HISS predicts that LuSc2ZnN (space group P4/mmm) has a computed band gap of 0.00 eV.
r2SCAN gives MnAgF₆ (space group R3̄) a volume of 12.5 Å³ per atom.
PBEsol gives Rh2Cu (space group P2/m) a density of states within about 0.2 eV of the Fermi level of 1.375 states/eV per atom.
MACE-MPA-0 (machine-learned potential) gives ScPt6Ag (space group P4/mmm) (+1.6% biaxial strain in the (001) plane, other dimensions held) an energy relative to the unstrained cell of 9.326 meV/atom and a mean in-plane stress, positive in tension of 5.572 GPa.
HSE06 gives PuRh₃ (space group Pm3̄m) a lowest optical phonon at the zone centre (negative if imaginary) of 112.0 cm⁻¹.
PBEsol predicts that Ba₂MnZn₂As₂O₂ (space group I4/mmm) (AFM, alternating (101) planes) has a density of states within about 0.4 eV of the Fermi level of 0.215 states/eV per atom, a largest spin moment on one atom of 4.106 μB and an energy relative to the ferromagnetic start of 33.16 meV per Mn atom.
revTPSS predicts that NiRhPdGa (space group F4̄3m) (remark: doubtful: it includes the strain energy of another functional's geometry) has an energy of formation of -0.40 eV per atom.
SOGGA predicts that Sc₄AuCu₂Ga (space group R3̄m) has a density of states within about 0.2 eV of the Fermi level of 0.762 states/eV per atom.
HSE06 predicts that Np2Ni2In (space group P4/mbm) (remark: not the ground state) has a net moment of 1.58 μB per atom.
optPBE-vdW gives Ni₅SnSb (space group P4/mmm) a volume of 14.6 Å³ per atom.
HSE06+D3 predicts that C₂H₈FN₄O₄P (space group Cc) (-2.4% strain applied along the [001] axis) has a computed smallest direct gap of 6.694 eV, an energy relative to the unstrained cell of 0.526 meV/atom and a uniaxial stress, positive in tension of -0.424 GPa.
PBEsol predicts that Fe₆PtPdAg₂ (space group P4mm) has a volume of 13.3 Å³ per atom.
SCAN+rVV10 gives Rh₄NiCu (space group P3m1) (-1.6% strain applied along the [0001] axis) a computed band gap of 0.00 eV.
HSE06 predicts that Zr3MoC4 (space group R-3m) has a density of states within about 0.2 eV of the Fermi level of 0.173 states/eV per atom.
r2SCAN predicts that CrNi2S4 (space group P-1) (on the lattice of CrV2S4) has a density of states within about 0.4 eV of the Fermi level of 0.516 states/eV per atom, a spin polarisation near the Fermi level of 22.09 % and a largest spin moment on one atom of 2.652 μB.
r2SCAN gives Ba₅As₃ (space group P6₃/mcm) (+1.5% equibiaxial strain in (0001)) a volume of 38.4 Å³ per atom.